Computed values

ruthenium (Ru), (0001) surface plane, 10.6 Å film by DFT-PBEsol → surface energy 3.05 J/m2
ZrTiSe4 (P2/m, #10), 2D slab, 1 layer by PBE+D3(BJ) → workfunction 5.25 eV
CoCuAl3 (P3m1, #156) by DFT (LDA) → C33 302.9 GPa, C44 90.95 GPa, Poisson's ratio νH in the Hill approximation 0.229, longitudinal acoustic velocity (polycrystalline average) 7.231 km/s, aggregate shear-wave velocity VS 4.288 km/s, ΘD (elastic) 595.5 K
MgSi2 (R-3m, #166) by revPBE+D3(BJ) (remark: doubtful) → density of states N(E) averaged over approximately EF ± 0.4 eV 0.232 states/eV per atom
NiP3 (Im-3) by DFT-PBEsol → density of states N(E) averaged over approximately EF ± 0.4 eV 0.408 states/eV per atom
TiMoCN (P3m1, #156), In incorporated on the Mo sublattice, 1 in 9 by DFT (r2SCAN) → length of lattice vector a 2.986 Å, c 5.448 Å, average distance from the dopant site to its 6 nearest neighbors 2.324 Å, change in cell volume per atom 2.097 %
In2GaAlO6 (P-6m2, #187), neutral Al-on-In antisite defect, 30-atom cell by LAK → theoretical largest spacing between adjacent energy levels near the Fermi level 2.637 eV, theoretical HOMO-LUMO gap 2.637 eV
EuGe2-type calcium disilicide (11-20), 7.8 Å film by DFT-PBEsol → theoretical band gap 0.00 eV; vs measured: bulk CaSi2 (Cc type, tetragonal): band gap = 0 eV (a metal, no gap)
Ga3Al3As5Sb (P3m1, #156), neutral As-on-Sb antisite defect, 48-atom cell by PW91 → theoretical HOMO-LUMO gap 0.134 eV
AlB3P2As2 (11-20) (R3m, #160), 8.5 Å film by DFT (LDA) → valence band maximum below the vacuum level 5.31 eV
MoB4 (Immm) by DFT-PBEsol → length of lattice vector a 2.941 Å, b-axis lattice constant 4.950 Å, c 5.757 Å, mass per unit volume 5.517 g cm⁻³, average nearest-neighbor distance 1.860 Å, shortest nearest-neighbor distance 1.774 Å; vs measured: MoB4 (P63/mmc): density = 6.176 g/cm³
Mo2CuAl5 (P4/mmm, #123), neutral Cu-site vacancy, 32-atom cell by DFT-PBEsol → density of states N(E) averaged over approximately EF ± 0.4 eV 0.230 states/eV per atom